Computed values

formula, space group, lab value, method, enthalpy of formation [eV/atom]
hexagonal ErInO3, -, -, r2SCAN+rVV10, -2.96
zinc blende BeS, "F-43m, cubic", "formation enthalpy -56.1 kcal/mol (sphalerite, powder)", DFT-r2SCAN, -1.22